Simulation summary

At the MS-PBEl level, Ag3 Cu2 Sc1 (Imm2) (remark: doubtful: it includes the strain energy of another functional's geometry) shows a mixing energy relative to ScCu$_{5}$ and ScAg$_{5}$ in the F$\bar{4}$3m structure of -4.254 meV per atom.

According to GGA-PBEsol, Ag4 Cu1 Sc1 (R3m) (remark: doubtful: the cell and its end members may not have kept one structure) has a mixing energy relative to ScCu$_{5}$ and ScAg$_{5}$ in the F$\bar{4}$3m structure of 1.298 meV per atom.